DFT results

Calculations on ordered Mg0.375Hg0.125Zn0.5S (space group R3m, rhombohedral) with PET-OMAD-S (machine-learned potential) yield a bulk modulus of 65 GPa.

With PET-OMAD-S+D3(BJ) (machine-learned potential), we obtain for ordered SrSe0.75S0.25 (space group Pm-3m, cubic) a bulk modulus of 50 GPa.

With SevenNet-l3i5+D3(BJ) (machine-learned potential), we obtain for Li9BiSb2 (space group Immm, orthorhombic) a bulk modulus of 42 GPa.

Calculations on ordered InSb0.25P0.75 (space group P-43m, cubic) with PET-MAD-S 1.6 (machine-learned potential) yield a bulk modulus of 59 GPa.

With PET-OMat-S (machine-learned potential), we obtain for ZrCo6Si5Ge (space group P6mm, hexagonal) a bulk modulus of 194 GPa.

Calculations on Mo6CoNiB6 (space group C2/m, monoclinic) with MACE-MPA-0 (machine-learned potential) yield a bulk modulus of 363 GPa.

Calculations on Na2CeYSe4 (space group C2/m, monoclinic) with SevenNet-0+D3(BJ) (machine-learned potential) yield a bulk modulus of 41 GPa.

Calculations on ordered Sn0.25Si0.75 (space group Cm, monoclinic) with PET-OMat-S (machine-learned potential) yield a bulk modulus of 67 GPa.

Calculations on Ti3IrSi4 (space group Pm, monoclinic) with SevenNet-l3i5 (machine-learned potential) yield a bulk modulus of 172 GPa.

With PBE+D3(BJ), we obtain for CdTiCl6 (space group C2, monoclinic) a bulk modulus of 13 GPa.

With rigid-ion Morse (force field), we obtain for ordered TiGe0.5Si0.5O4 (space group C2, monoclinic) (remark: doubtful) a bulk modulus of 106 GPa.

With vdW-DF2, we obtain for Sn3PbSeS3 (space group P4/mmm, tetragonal) a bulk modulus of 43 GPa.